Computed values

- monoclinic SnGe₃O₈ [C2/m], vanadium substitutional on germanium (site 2 of 2), 1 in 9: EV93 (remark: doubtful) theoretical largest eigenvalue gap in the neighborhood of the Fermi level 0.913 eV
- monoclinic KIn₅S₈ [C2/m], neutral indium monovacancy (site 1 of 3), 28-atom cell: HSE06 theoretical largest eigenvalue gap in the neighborhood of the Fermi level 1.749 eV, theoretical ε(lowest unoccupied) − ε(highest occupied) 0.000 eV
- tetragonal yttrium oxytungstate [P4₂/mnm]: MN12-SX theoretical largest eigenvalue gap in the neighborhood of the Fermi level 4.268 eV, theoretical ε(lowest unoccupied) − ε(highest occupied) 4.268 eV
- MgGa2GeN4 [I-42m], S substituting for N, 12.5% S: LDA (remark: doubtful: the cells may differ in a second way, such as a distortion that only some of them made, so their differences needn't come from the stated change) theoretical largest eigenvalue gap in the neighborhood of the Fermi level 1.487 eV
- rhombohedral Cd₂SnSiO₆ [R3], antimony substitutional on tin, 1 in 4: HSE06 theoretical largest eigenvalue gap in the neighborhood of the Fermi level 2.926 eV, theoretical ε(lowest unoccupied) − ε(highest occupied) 0.000 eV
- monoclinic LaY₄LuO₉ [Cm]: HSE06 theoretical largest eigenvalue gap in the neighborhood of the Fermi level 5.415 eV, theoretical ε(lowest unoccupied) − ε(highest occupied) 5.415 eV
- trigonal HgZn₇S₈ [P3m1], neutral zinc monovacancy (site 2 of 7), 48-atom cell: HSE06 theoretical largest eigenvalue gap in the neighborhood of the Fermi level 1.799 eV, theoretical ε(lowest unoccupied) − ε(highest occupied) 0.000 eV
- hexagonal RaIn₂P₂ [P6₃/mmc], gallium substitutional on indium, 1 in 12: CAM-B3LYP theoretical largest eigenvalue gap in the neighborhood of the Fermi level 2.642 eV, theoretical ε(lowest unoccupied) − ε(highest occupied) 2.642 eV
- NaAgTl2F6 [R3], In substituting for Tl (6-fold site), 1 in 6: r2SCAN50 theoretical largest eigenvalue gap in the neighborhood of the Fermi level 6.718 eV, theoretical ε(lowest unoccupied) − ε(highest occupied) 6.718 eV
- SnSb4Se7 [P-3m1]: HSE06 theoretical largest eigenvalue gap in the neighborhood of the Fermi level 0.303 eV, theoretical ε(lowest unoccupied) − ε(highest occupied) 0.303 eV
- monoclinic KLiMgO₂ [C2/m], neutral magnesium monovacancy, 30-atom cell: HSE06 theoretical largest eigenvalue gap in the neighborhood of the Fermi level 3.228 eV, theoretical ε(lowest unoccupied) − ε(highest occupied) 0.771 eV, total spin moment per cell 2 μ_B, largest atomic spin magnetic moment 0.692 μ_B
- rhombohedral Li₄OsH₆ [R3̄c], neutral osmium-on-lithium antisite defect (6-fold site), 44-atom cell: DD-RSH-CAM (remark: doubtful) theoretical largest eigenvalue gap in the neighborhood of the Fermi level 2.262 eV
- Sn6SiO8 [I-4m2], Ga substituting for Sn, 1 in 12: HSE06 theoretical largest eigenvalue gap in the neighborhood of the Fermi level 1.071 eV, theoretical ε(lowest unoccupied) − ε(highest occupied) 1.071 eV, total spin moment per cell 1 μ_B, largest atomic spin magnetic moment 0.152 μ_B
- tetragonal Sr₃BeN₂O [P4/mmm]: MN12-SX theoretical largest eigenvalue gap in the neighborhood of the Fermi level 1.905 eV, theoretical ε(lowest unoccupied) − ε(highest occupied) 1.905 eV
- rhombohedral In₃GaO₆ [R3̄], germanium substitutional on gallium (site 2 of 2), 1 in 4: r2SCAN theoretical largest eigenvalue gap in the neighborhood of the Fermi level 1.893 eV, theoretical ε(lowest unoccupied) − ε(highest occupied) 0.000 eV
- orthorhombic RbKPdBr₄ [Pmmm], sodium substitutional on rubidium, 1 in 8: HSE06 theoretical largest eigenvalue gap in the neighborhood of the Fermi level 2.693 eV, theoretical ε(lowest unoccupied) − ε(highest occupied) 2.693 eV
- monoclinic InGa₅AlSb₇ [Cm]: HSE06 theoretical largest eigenvalue gap in the neighborhood of the Fermi level 0.606 eV, theoretical ε(lowest unoccupied) − ε(highest occupied) 0.606 eV
- orthorhombic silver tricyanomethanide [Ima2]: DD-r2SCANH theoretical largest eigenvalue gap in the neighborhood of the Fermi level 6.033 eV, theoretical ε(lowest unoccupied) − ε(highest occupied) 6.033 eV
- CoPO4 [Pnma], Ni substituting for Co, 25% Ni: HSE06 (remark: not the ground state) theoretical largest eigenvalue gap in the neighborhood of the Fermi level 1.776 eV, theoretical ε(lowest unoccupied) − ε(highest occupied) 1.776 eV
- kaliochalcite (KH₃Cu₂S₂O₁₀), lithium substitutional on copper, 1 in 4: DSH (remark: doubtful) theoretical largest eigenvalue gap in the neighborhood of the Fermi level 4.245 eV
- monoclinic magnesium metavanadate [C2/m], scandium substitutional on vanadium, 1 in 6: LDA+U theoretical largest eigenvalue gap in the neighborhood of the Fermi level 2.031 eV, theoretical ε(lowest unoccupied) − ε(highest occupied) 0.000 eV
- triclinic CdGa₂Se₂Te₂ [P1]: HSE12s theoretical largest eigenvalue gap in the neighborhood of the Fermi level 2.081 eV, theoretical ε(lowest unoccupied) − ε(highest occupied) 2.081 eV
- monoclinic KAsSe₂ [Cc], sulfur substitutional on selenium (site 2 of 4), 1 in 16: HSE06 theoretical largest eigenvalue gap in the neighborhood of the Fermi level 2.344 eV, theoretical ε(lowest unoccupied) − ε(highest occupied) 2.344 eV
- monoclinic Li₃H₃N₂ [Pm], neutral native nitrogen interstitial, 32-atom cell: r2SCAN theoretical largest eigenvalue gap in the neighborhood of the Fermi level 1.426 eV, theoretical ε(lowest unoccupied) − ε(highest occupied) 1.426 eV